| Crystal | Case | lab value | Functional | Remark | Specific surface energy [J/m2] |
|---|---|---|---|---|---|
| bcc In | (110) surface, 13.2 Å thin film | In (I4/mmm): mean surface energy 0.6 J/m² | r2SCAN | - | 0.4 |
| PbCl2-type ThS2 | (001) surface, 4.3 Å thin film | - | r2SCAN+D3(BJ) | doubtful: it includes the strain energy of another functional's geometry | 0.4 |